Compound  Space group  Case  Functional  Remark  Result  experimental value
In2CuSn  P21/m, monoclinic  -  GGA-PBEsol  -  formation energy -0.01 eV per atom  -
α-quartz SiO2  -  under biaxial strain of +1.6% in the (0001) plane, other dimensions fixed  GGA-PBE  -  computed band gap 5.57 eV  unstrained SiO2 (quartz, P3121): band gap = 9.0 eV (approximate)
HfSnO4  Cmmm, orthorhombic  -  HSE06  -  computed smallest direct gap 3.847 eV  -
Hf5S9Se  P3m1, trigonal  -  HSE06@PBE  -  computed smallest direct gap 2.298 eV  -
NiFe3O6  R3, rhombohedral  -  CHGNet 0.3.0 (machine-learned potential)  without LO-TO splitting  highest zone-center phonon frequency 460 cm⁻¹  -
GeSc2Se2Te2  I-4m2, tetragonal  +0.8% (001) biaxial strain  GGA-PBE  -  volume 27.1 Å³ per atom  -
Cd3Zn3TeS2Se3  P31m, trigonal  -  GGA-PBE  without LO-TO splitting  highest zone-center phonon frequency 277 cm⁻¹  -
BaCuTiO4  I4mm  -  LDA+U  -  computed band gap 0.00 eV  -
PbTiCl6  R3, rhombohedral  +3% (0001) biaxial strain  rev-vdW-DF2  doubtful  lattice constant c 16.19 Å  -
In3GaSe3S  P3m1  +1.6% uniaxial strain along [11-20]  PBE+D3(BJ)  -  hole mass (harmonic mean over directions) 0.119 m_e; energy relative to the unstrained cell 1.293 meV/atom; uniaxial stress, positive in tension 0.955 GPa  -
Ge3Si3N8  P-6, hexagonal  +0.8% (11-20) biaxial strain  PET-OMat-S (machine-learned potential)  -  energy relative to the unstrained cell 1.825 meV/atom; mean in-plane stress, positive in tension 3.094 GPa  -
W5Mo2  Fmmm  +2.25% biaxial strain in the (100) plane, other dimensions held  SevenNet-0 (machine-learned potential)  -  energy relative to the unstrained cell 29.77 meV/atom; mean in-plane stress, positive in tension 12.29 GPa  -